DFT results

hybrid DFT (HSE06) gives a tantalum-on-hafnium substitution complexed with an interstitial nitrogen atom in monoclinic hafnium oxide [P2_1/c] (charge +1, spin 1/2, about C1 symmetry, nucleus: O with 1 Ta at 2.00 Å and 2 Hf at 2.09 to 2.14 Å, 2.93 Å from the atom with the most spin) (remark: this charge is never the stable one; the sign means little, as η is near 1) a quadrupole coupling eQVzz/h of ¹⁷O of -2.25 MHz and a field-gradient asymmetry η of 0.97. r²SCAN on HSE06 geometries predicts that an aluminum-on-gallium substitution complexed with an iron-on-gallium substitution in β-gallium oxide (charge 0, spin 5/2, on the Ga site with 6 O at a mean 2.00 Å and the Ga site with 6 O at a mean 2.00 Å, about C1 symmetry, nucleus: O with 2 Ga at 1.87 to 2.01 Å, 1 Al at 2.00 Å and 1 Fe at 2.13 Å, 2.13 Å from the atom with the most spin) has a quadrupole coupling eQVzz/h of ¹⁷O of -2.61 MHz and a net spin on the atom (in its Voronoi cell) of 0.080 electrons. r²SCAN on HSE06 geometries gives a nitrogen-on-oxygen substitution complexed with a vacancy on the oxygen sublattice in magnesium oxide (MgO) [Fm-3m] (charge +2, spin 1/2, about C2 symmetry, nucleus: O with 6 Mg at 2.09 to 2.12 Å, 3.02 Å from the atom with the most spin, mean of 2 alike) a quadrupole coupling eQVzz/h of ¹⁷O of -0.30 MHz and a net spin on the atom (in its Voronoi cell) of 0.021 electrons. r²SCAN on HSE06 geometries gives an interstitial silver atom in alpha-alumina (charge 0, spin 1/2, about C3 symmetry, nucleus: O with 4 Al at 1.92 to 2.11 Å and 1 Ag at 2.27 Å, 4.03 Å from the atom with the most spin, mean of 3 alike) (remark: this charge is never the stable one) a quadrupole coupling eQVzz/h of ¹⁷O of 1.91 MHz and a net spin on the atom (in its Voronoi cell) of 0.006 electrons. r²SCAN on HSE06 geometries gives a magnesium-on-zirconium substitution complexed with a vacancy on the oxygen sublattice in monoclinic zirconia [P2_1/c] (charge +1, spin 1/2, on the O site with 3 Zr at a mean 2.09 Å, about C1 symmetry, nucleus: O with 3 Zr at 2.05 to 2.20 Å, 2.6 Å from the atom with the most spin) (remark: this charge is never the stable one; the sign means little, as η is near 1) a quadrupole coupling eQVzz/h of ¹⁷O of -1.55 MHz. r²SCAN on HSE06 geometries predicts that a nitrogen-on-oxygen substitution complexed with a vacancy on the yttrium sublattice in bixbyite yttrium oxide (charge -1, spin 1/2, on the Y site with 6 O at a mean 2.28 Å, about C1 symmetry, nucleus: O with 1 N at 1.38 Å and 2 Y at 2.37 to 2.44 Å, 1.38 Å from the atom with the most spin) (remark: this charge is never the stable one) has a quadrupole coupling eQVzz/h of ¹⁷O of -11.5 MHz and a net spin on the atom (in its Voronoi cell) of 0.208 electrons.